DFT results

| formula | case | functional | remark | gas-phase electronic energy component of the Gibbs free energy of activation at 25 °C [kJ/mol] | ΔΔG‡_solv (continuum model, 25 °C) [kJ/mol] | ZPE contribution to ΔG‡ at 25 °C [kJ/mol] | thermal enthalpy term in the activation free energy at 25 °C [kJ/mol] | −TΔS‡ at 25 °C [kJ/mol] |
|---|---|---|---|---|---|---|---|---|
| the aqueous cleavage of the Si-O bond of Si(OH)2F-OSiH3 (a cluster model of SiO2) by HF with H3PO4 | 3 further explicit waters, etchant at 1 mol/L, its parts already together, associative path | ωB97M-V/SMD//B3LYP-D4 | this method missed its lab check | -85.1 | 59.8 | 11.6 | -3.8 | 63.4 |
| aqueous scission of the germanium–oxygen bond in GeCl3-OGeH3 (a molecular model for GeO2) by HF in the presence of H3O⁺ | 3 additional explicit water molecules, 1 M preassociated etchant, associative pathway | ωB97M-V/SMD//B3LYP-D4 | this method missed its lab check | -17.4 | -6.5 | 10.8 | -0.6 | 61.0 |
| Si-N bond-breaking step in wet etching of hydrogen-rich nitride or polysilazane by aqueous HF2⁻ (cluster model SiH(NH2)2-NHSiH3) | associative attack at 1 molar etchant, with 3 more water molecules included explicitly | ωB97M-V/SMD//B3LYP-D4 | this method missed its lab check; probably overstates the barrier, as another protonated group would leave first; ωB97M-V's Si-N barriers are far below those from measured etch rates | 96.2 | -30.8 | -2.4 | -4.5 | 8.2 |
| H3PO4-mediated Si–N bond cleavage in the SiF3-N(SiH3)2 cluster model of SiN_x in water | associative attack at 1 molar etchant, with 3 more water molecules included explicitly | ωB97M-V/SMD//B3LYP-D4 | this method missed its lab check; ωB97M-V's Si-N barriers are far below those from measured etch rates | -49.8 | 27.8 | 2.3 | -4.4 | 68.1 |
| cleavage of the Ta–O bond by HCl in water for the TaO(OH)2-OTaO(OH)2 cluster model of Ta2O5 | reactants plus 3 explicit H2O, preformed etchant complex conc. 1 M, incoming group attaches to the metal first | ωB97M-V/SMD//B3LYP-D4 | this method missed its lab check; rough, as its top isn't a saddle; the metal has fewer neighbors than in many solids, so may react far more easily than its film; the metal may hold too few waters; ωB97M-V's barriers on metals are below measured ones; forms with a further bridge, which can be much lower, were left out | 54.1 | -10.2 | -5.6 | 0.5 | -2.2 |
| aqueous cleavage of the Si-N bond of Si(OH)3-N(SiH3)2 (a cluster model of silicon nitride) by HO2⁻ (keeping its O-O bond) | associative attack at 1 molar etchant, with 3 more water molecules included explicitly | ωB97M-V/SMD//B3LYP-D4 | this method missed its lab check; ωB97M-V's Si-N barriers are far below those from measured etch rates | 80.9 | -12.2 | -2.3 | -1.5 | 4.2 |
| aqueous cleavage of the Si-O bond of Si(OPO(OH)2)(OSiH3)2-OSiH3 (a cluster model of SiO2) by H3PO4 | associative attack at 1 molar etchant, with 3 more water molecules included explicitly | ωB97M-V/SMD//B3LYP-D4 | this method missed its lab check | 38.6 | -2.1 | -0.5 | -2.2 | 6.9 |
| the aqueous cleavage of the Sn-O bond of Sn(OH)3-OSn(OH)2CH3 (a cluster model of a tin-oxo resist) by HF with H3O⁺ | 3 further explicit waters, etchant at 1 mol/L, its parts already together, a path on which the metal first binds the new group | ωB97M-V/SMD//B3LYP-D4 | this method missed its lab check; the metal has fewer neighbors than in many solids, so may react far more easily than its film; the metal may hold too few waters; ωB97M-V's barriers on metals are below measured ones; forms with a further bridge, which can be much lower, were left out | -30.0 | 72.3 | 1.9 | -1.8 | 3.2 |
| aqueous reaction Si(OH)F2-NHSiH3 + HF + H3O⁺ (Si–N cleavage, silicon nitride cluster model) | 3 additional explicit water molecules, 1 M preassociated etchant, associative pathway | ωB97M-V/SMD//B3LYP-D4 | this method missed its lab check; ωB97M-V's Si-N barriers are far below those from measured etch rates | 4.4 | -15.2 | 7.1 | 1.7 | 49.0 |
| the aqueous cleavage of the Hf-O bond of Hf(OH)3-OZr(OH)3 (a cluster model of doped or mixed HfO2) by H3PO4 | 3 further explicit waters, etchant at 1 mol/L, a path on which the metal first binds the new group | ωB97M-V/SMD//B3LYP-D4 | this method missed its lab check; rough, as its top isn't a saddle; B3LYP-D4 and ωB97M-V disagree, so the saddle may be misplaced; the metal has fewer neighbors than in many solids, so may react far more easily than its film; the metal may hold too few waters; ωB97M-V's barriers on metals are below measured ones; forms with a further bridge, which can be much lower, were left out | 36.4 | 48.6 | 2.7 | -4.1 | 7.0 |
| Si-Ge bond breaking by HF2⁻(aq) in SiGe modeled as a Si(GeH3)2F-GeH3 cluster | associative attack at 1 molar etchant, with 3 more water molecules included explicitly | ωB97M-V/SMD//B3LYP-D4 | this method missed its lab check; rough, as its top isn't a saddle; ωB97M-V's barriers for Ge and SiGe are far above those from measured etch rates | -49.5 | 46.0 | 3.8 | 1.1 | 53.7 |
| aqueous cleavage of the Si-O bond of Si(OSi(OH)3)(OH)2-OSi(OH)3 (a cluster model of SiO2) by water | associative reaction in pure water with 3 more waters included explicitly | ωB97M-V/SMD//B3LYP-D4 | this method missed its lab check | 46.9 | 21.7 | 5.6 | -5.6 | 12.6 |
| aqueous cleavage of the Si-Si bond of SiH(OH)-SiH2 in the ring SiH(OH)(SiH2)4 (a cluster model of amorphous silicon) by OH⁻ | direct reaction in 1 M etchant without forming an adduct, 3 extra explicit solvent waters | ωB97M-V/SMD//B3LYP-D4 | this method missed its lab check; a lower path may exist | 90.7 | -11.9 | -5.9 | -2.7 | 5.1 |
| aqueous cleavage of the Si-N bond of Si(OH)3-NH2 (a cluster model of silicon nitride) by NH2OH (by its O) | associative attack at 1 molar etchant, with 3 more water molecules included explicitly | ωB97M-V/SMD//B3LYP-D4 | this method missed its lab check; ωB97M-V's Si-N barriers are far below those from measured etch rates | 0.4 | -29.0 | 22.4 | -5.3 | 61.9 |
| Si–O scission (cluster: Si(CH3)2(OH)-OSiH3, model for: low-k SiCOH, etchant: aq. HF with H3O⁺) | reactants plus 3 explicit H2O, preformed etchant complex conc. 1 M, direct non-adduct route | ωB97M-V/SMD//B3LYP-D4 | this method missed its lab check | 15.1 | -0.7 | 9.9 | -0.8 | 56.6 |
| HF-promoted Si–N hydrolysis of the silicon nitride model cluster Si(OH)3-NH2 in water | associative attack at 1 molar etchant, with 3 more water molecules included explicitly | ωB97M-V/SMD//B3LYP-D4 | this method missed its lab check; another path, with a much lower barrier, may be taken instead; ωB97M-V's Si-N barriers are far below those from measured etch rates | -46.2 | -17.8 | 21.6 | -4.1 | 59.9 |
| the aqueous oxidation of the Ge-H bond of Ge(GeH3)F2-H (a cluster model of germanium) by peracetic acid | 3 further explicit waters, etchant at 1 mol/L, one-step oxidation | ωB97M-V/SMD//B3LYP-D4 | this method missed its lab check; B3LYP-D4 and ωB97M-V disagree, so the saddle may be misplaced; probably too high, as this functional overestimates saddles with a long O-O bond; ωB97M-V's barriers for Ge and SiGe are far above those from measured etch rates | 102.3 | -9.0 | -5.4 | 2.7 | 48.1 |
| the aqueous cleavage of the Ge-S bond of GeH2(OH)-SGeH3 (a cluster model of GeS2) by water | 3 further explicit waters, in pure water, associative path | ωB97M-V/SMD//B3LYP-D4 | this method missed its lab check; rough, as its top isn't a saddle | 83.9 | -38.3 | 2.8 | -2.7 | 49.5 |
| aqueous-phase reaction of HF2⁻ with GeH(OH)2-GeH3 (Ge cluster model) that breaks the Ge-Ge bond | associative attack at 1 molar etchant, with 3 more water molecules included explicitly | ωB97M-V/SMD//B3LYP-D4 | this method missed its lab check; ωB97M-V's barriers for Ge and SiGe are far above those from measured etch rates | -54.5 | 112.8 | 6.8 | -2.3 | 57.8 |
| H3PO4 attack on Ga(OH)2(H2O)–OZn(OH)(H2O)2 with rupture of the Ga–O bond in aqueous solution (molecular model of indium, gallium, zinc or tin oxides such as IGZO or ITO) | 3 additional explicit waters, etchant concentration 1 mol/L, via initial coordination of the entering group to the metal | ωB97M-V/SMD//B3LYP-D4 | this method missed its lab check; the metal has fewer neighbors than in many solids, so may react far more easily than its film; the metal may hold too few waters; ωB97M-V's barriers on metals are below measured ones; forms with a further bridge, which can be much lower, were left out | -14.1 | 61.7 | -2.6 | -1.2 | 1.3 |
| V-O bond breaking by HF2⁻(aq) in V2O5 modeled as a VO(OH)2-OVO(OH)2 cluster | 3 additional explicit waters, etchant concentration 1 mol/L, via initial coordination of the entering group to the metal | ωB97M-V/SMD//B3LYP-D4 | this method missed its lab check; the metal has fewer neighbors than in many solids, so may react far more easily than its film; the metal may hold too few waters; ωB97M-V's barriers on metals are below measured ones; forms with a further bridge, which can be much lower, were left out | -104.6 | 69.0 | 13.4 | -6.3 | 71.1 |
| the aqueous cleavage of the Si-N bond of Si(NHSiH3)2(OH)-NHSiH3 (a cluster model of silicon nitride) by HF with H3O⁺ | 3 further explicit waters, etchant at 1 mol/L, its parts already together, associative path | ωB97M-V/SMD//B3LYP-D4 | this method missed its lab check; ωB97M-V's Si-N barriers are far below those from measured etch rates | -111.7 | 67.3 | 14.8 | -0.6 | 58.5 |
| aqueous cleavage of the Sb-O bond of Sb(OH)2-OSb(OH)2 (a cluster model of the native oxide of a III-V compound of Sb) by HF | associative attack at 1 molar etchant, with 3 more water molecules included explicitly | ωB97M-V/SMD//B3LYP-D4 | this method missed its lab check | 21.5 | 29.7 | -10.0 | -5.8 | 11.5 |
| aqueous cleavage of the Si-N bond of Si(NH2)-NH at a corner of the cage Si4(NH)6, whose other corners bear H (a cluster model of silicon nitride) by acid hydrolysis with H3O⁺ | associative attack at 1 molar etchant, with 3 more water molecules included explicitly | ωB97M-V/SMD//B3LYP-D4 | this method missed its lab check; ωB97M-V's Si-N barriers are far below those from measured etch rates | 13.2 | -6.8 | 2.7 | -2.6 | 5.9 |
| aqueous oxidation of the Si-Si bond of Si(BH3⁻)(SiH3)(OH)-SiH3 (a cluster model of silicon with boron) by H2O2 | 3 extra explicit waters, c(etchant) = 1 mol/L, oxidation in one step | ωB97M-V/SMD//B3LYP-D4 | this method missed its lab check | -17.0 | 91.8 | 2.0 | -0.5 | 53.6 |
| breaking of the Si-N bond by OH⁻(aq) in SiN_x modeled as the cluster Si(OH)3-NHSiF3 | associative attack at 1 molar etchant, with 3 more water molecules included explicitly | ωB97M-V/SMD//B3LYP-D4 | this method missed its lab check; a lower path may exist; ωB97M-V's Si-N barriers are far below those from measured etch rates | 131.4 | -57.2 | -2.0 | -3.5 | 9.7 |
| wet-etch step in which aqueous HF breaks the Si-O bond of the arsenic-doped oxide model Si(OH)3-OAs(OH)2 | associative attack at 1 molar etchant, with 3 more water molecules included explicitly | ωB97M-V/SMD//B3LYP-D4 | this method missed its lab check | -31.9 | 20.3 | 7.4 | -1.0 | 53.8 |
| aqueous scission of the gallium–oxygen bond in GaF2(H2O)-OGa(OH)2(H2O) (a molecular model for Ga2O3) by HF in the presence of H3O⁺ | reactants plus 3 explicit H2O, preformed etchant complex conc. 1 M, incoming group attaches to the metal first | ωB97M-V/SMD//B3LYP-D4 | this method missed its lab check; the metal has fewer neighbors than in many solids, so may react far more easily than its film; the metal may hold too few waters; ωB97M-V's barriers on metals are below measured ones; forms with a further bridge, which can be much lower, were left out | 148.8 | -101.5 | -5.1 | -0.2 | -1.6 |
| acidic Y–O hydrolysis (cluster: Y(OH)2(H2O)-OY(OH)2(H2O), model for: Y2O3, etchant: aq. H3O⁺) | with 3 extra water molecules treated explicitly, 1 mol L⁻¹ etchant, via hydrolysis | ωB97M-V/SMD//B3LYP-D4 | this method missed its lab check; the metal has fewer neighbors than in many solids, so may react far more easily than its film; the metal may hold too few waters; ωB97M-V's barriers on metals are below measured ones; forms with a further bridge, which can be much lower, were left out | 86.8 | -46.6 | 7.5 | -6.8 | 14.0 |
| aqueous scission of the zirconium–oxygen bond in Zr(OH)2F-OZr(OH)3 (a molecular model for ZrO2) by HF in the presence of H3O⁺ | reactants plus 3 explicit H2O, preformed etchant complex conc. 1 M, incoming group attaches to the metal first | ωB97M-V/SMD//B3LYP-D4 | this method missed its lab check; the metal has fewer neighbors than in many solids, so may react far more easily than its film; the metal may hold too few waters; ωB97M-V's barriers on metals are below measured ones; forms with a further bridge, which can be much lower, were left out | 84.8 | -25.5 | -2.6 | -1.2 | 2.9 |
| aqueous cleavage of the Si-O bond of Si(OH)3-OH by F⁻ with NH4⁺ | 3 additional explicit water molecules, 1 M preassociated etchant, associative pathway | ωB97M-V/SMD//B3LYP-D4 | this method missed its lab check | -83.8 | 76.6 | 6.4 | 0.1 | 51.3 |
| aqueous cleavage of the Si-O bond of Si(CH2Cl)(OH)2-OSiH3 (a cluster model of a low-k film or a silane's monolayer) by H3PO4 | associative attack at 1 molar etchant, with 3 more water molecules included explicitly | ωB97M-V/SMD//B3LYP-D4 | this method missed its lab check | -41.5 | 54.4 | 4.2 | -6.8 | 71.7 |